Computed values

According to r2SCAN+rVV10, a neutral Tl vacancy (V_Tl) in PbTl2NiO6 (C2) (30-atom simulation cell) has a DOS within ~0.4 eV of E_F of 0.141 states/eV per atom, a spin polarization P close to the Fermi level of -39.20 %, a total spin magnetic moment of the cell of 3.002 μ_B and a maximum spin magnetic moment on a single atom of 0.820 μ_B.